DFT results

At the r²SCAN+rVV10 level, Ba2ZnBi2 [No. 72] (300 K) shows a lattice thermal conductivity κL of 1.3 W/mK, a lattice thermal conductivity without isotope scattering of 1.3 W/mK, a lattice thermal conductivity at a grain size of 100 nm of 0.99 W/mK, a thermal diffusivity due to phonons of 1.2 mm²/s, a CV/V of 1.10 MJ/(m³ K) and an anharmonic linewidth/frequency (heat-capacity-weighted, %) of 1.9.
At the r²SCAN+rVV10 level, K6CoSe4 [No. 186] (300 K) shows a κL,a of 0.98 W/mK, a b-direction phonon thermal conductivity kph of 0.98 W/mK and a phonon thermal conductivity parallel to c of 1.1 W/mK.